- silicon-rich hydrogenated amorphous silicon nitride (SiN:H) with 13% H (modelled as Si52N56H16), over 5 cells of 124 atoms: r2SCAN+rVV10 (remark: the glass is a bond-switching model) calculated median zone-centre band gap, inclusive of band-tail states 2.65 eV
- gas-phase reaction SiHMe(OEt)2 → Si(OEt)2 + CH4: ωB97M-V//PBE0-D3(BJ) (remark: this method missed its lab check) Δ‡H at 298 K (one step) 358.7 kJ mol⁻¹, ΔG‡ (298 K, 1 bar), one step 358 kJ mol⁻¹, ΔG‡ (500 K, 1 bar), one step 358 kJ mol⁻¹, ΔG‡ (700 K, 1 bar), one step 358 kJ mol⁻¹